Calculated properties

formula; symmetry; method; energy at which direct absorption first reaches 1 per micrometre [eV]; calculated excess of the optical onset over the energy gap [eV]; energy at which direct absorption first reaches 10 per micrometre [eV]; optical absorption coefficient for vertical transitions at a wavelength of 589 nm [per μm]; ideal solar cell efficiency for a 0.5 μm thick absorber with direct absorption only [%]
InZr3F15; R-3c; r2SCAN shifted to the HSE06 gap; 7.99; 0.04; 8.31; 0.00; 0.0
leucophane (NaCaBeSi2O6F); -; r2SCAN shifted to the HSE06 gap; 7.72; 0.43; 8.68; 0.00; 0.0
calcium dicarbide (CaC2); Immm; r2SCAN shifted to the HSE06 gap; 4.06; 0.27; 4.81; 0.00; 0.0
C3H10N10O2; P-1; r2SCAN+rVV10 shifted to the HSE06 gap; 4.41; 0.03; 4.45; 0.00; 0.0
RbYZnSe3; Cmcm; r2SCAN+rVV10 shifted to the HSE06 gap; 3.22; 0.17; 3.71; 0.00; 2.6
RbLi2BN2; I4/mmm; r2SCAN shifted to the HSE06 gap; 5.22; 0.77; 5.85; 0.00; 0.0
Cs2RbTiF6; P-1; r2SCAN+U shifted to the HSE06 gap; 8.12; 4.81; 8.33; 0.00; 0.0
TlLuBeS3; Cmcm; r2SCAN shifted to the HSE06 gap; 3.51; 0.47; 3.97; 0.00; 1.1
RbNaNpO4; I4mm; r2SCAN shifted to the HSE06 gap; 4.57; 0.93; 4.77; 0.00; 0.0
CsP2AtO8; C2/m; r2SCAN shifted to the HSE06 gap+SOC; 3.03; 0.07; 3.20; 0.00; 4.1
In2(SO4)3·5H2O; P-1; r2SCAN+rVV10 shifted to the HSE06 gap; 6.93; 0.60; 7.54; 0.00; 0.0
BaBe2(BO3)2; C2/c; r2SCAN shifted to the HSE06 gap; 7.76; 0.32; 8.48; 0.00; 0.0